{"formula": "AlB2-type yttrium diboride", "sg": "No. 191", "case": "sulfur substitutional on boron (SB), on 1 of 16 sublattice sites", "xc": "DFT (r2SCAN)", "cell parameter a [Å]": 3.305, "unit cell dimension c [Å]": 3.912, "average of the 3 shortest interatomic distances from the doping site [Å]": 2.143, "relative change in volume per atom [%]": 1.569}
{"formula": "In2P2Sr", "sg": "No. 194", "case": "barium substitutional on strontium (BaSr), on 1 of 6 sublattice sites", "xc": "DFT (PBE)", "cell parameter a [Å]": 4.160, "unit cell dimension c [Å]": 18.09, "average of the 6 shortest interatomic distances from the doping site [Å]": 3.165, "relative change in volume per atom [%]": 1.203}
{"formula": "LaLuTe6", "sg": "No. 38", "xc": "PBE+D3(BJ)", "cell parameter a [Å]": 4.307, "lattice parameter b [Å]": 4.324, "unit cell dimension c [Å]": 25.51, "crystal density [g/cm^3]": 7.547, "⟨dNN⟩ [Å]": 3.104, "mean interlayer spacing ⟨d⟩ [Å]": 12.75}
{"formula": "As2GaLiNa2", "sg": "No. 64", "case": "tin substitutional on arsenic (SnAs) (site 1 of 2), on 1 of 8 sublattice sites", "xc": "DFT (PBE)", "cell parameter a [Å]": 12.27, "lattice parameter b [Å]": 14.45, "unit cell dimension c [Å]": 5.939, "average of the 4 shortest interatomic distances from the doping site [Å]": 2.807, "relative change in volume per atom [%]": 2.871}